First-principles data

## a-SiO2 with 2.1 OSiMe3/nm² and 2.1 OH/nm², etch step (*O)3Si(OH) + HF(g) → (*O)2SiF(OH) + *OH (HF breaking the Si-O back bond), Si site with initial Si-O bond lengths of 1.60, 1.61, 1.62 and 1.65 Å, cleavage of the 1.60 Å bond, 1.45 nm² surface cell
transition-state theory on HSE06-D3(BJ)//r2SCAN+rVV10 results
remark: r2SCAN+rVV10 missed its lab check on barriers; one patch of a glass that a learned potential made; one site of one small amorphous model
log10 of the rate of crossing the barrier in s⁻¹ (from the gas at 1 Torr, per free site, 25 °C): -16.6
log10 of the rate of crossing the barrier in s⁻¹ (from the gas at 1 Torr, per free site, 250 °C): -8.6
log10 of the rate of crossing the barrier in s⁻¹ (from the gas at 1 Torr, per free site, 600 °C): -4.4
log10 of the rate constant of crossing the barrier in s⁻¹ (from the adsorbed state, 25 °C): -12.6
log10 of the rate constant of crossing the barrier in s⁻¹ (from the adsorbed state, 250 °C): -1.9
log10 of the rate constant of crossing the barrier in s⁻¹ (from the adsorbed state, 600 °C): 3.7